Computed values

Compound  Case  Method  Wiberg bond index of the Si–N bond to the leaving group  Intrinsic atomic orbital partial charge on the central silicon atom [e]  IAO-derived partial atomic charge on the N being displaced [e]  Bond order (Wiberg) of the nascent Si–F bond
first activated complex in the rupture of the Si-N bond of the SiCN model cluster Si(CH2SiH3)(OH)2-NHSiH3 by the F⁻ anion in aqueous medium  3 further explicit waters, etchant at 1 mol/L, associative path; at this point: Si-F forms  ωB97M-V/SMD//B3LYP-D4  0.75  1.76  -1.18  0.22